| Crystal | Symmetry | Theory | Remark | Elastic Debye temperature [K] |
|---|---|---|---|---|
| Mn2FePt4Ni4 | Immm, orthorhombic | SevenNet-0 (machine-learned potential) | doubtful: it relaxed to a cell whose proportions differ from the given one's by over 8% | 258.0 |
| AgAuTe | C2/m | PBEsol | - | 135.1 |
| Mg2MnSe3 | Imm2, orthorhombic | PBEsol | not the ground state | 223.8 |
| Y5S6 | C2/m, monoclinic | PBEsol | - | 396.3 |
| YNiIn2 | Cmcm, orthorhombic | r2SCAN | - | 297.8 |
| TaVN | Cm, monoclinic | MACE-MPA-0 (machine-learned potential) | - | 407.6 |
| Nb5Ru3 | Cmmm | PET-OMat-S (machine-learned potential) | - | 374.2 |
| RuIrCo2Zn12 | Fmm2, orthorhombic | MACE-MPA-0 (machine-learned potential) | - | 289.4 |
| HgIn2PbBr4 | C2/m | SevenNet-l3i5 (machine-learned potential) | doubtful: it relaxed to a cell whose proportions differ from the given one's by over 8% | 84.68 |
| RbLi2BiCl6 | R-3, rhombohedral | PBEsol | - | 172.2 |
| Pt3S2Se2Te2 | C2/m, monoclinic | PBEsol | - | 212.9 |
| Ta6WC7 | C2/m, monoclinic | PBEsol | - | 576.3 |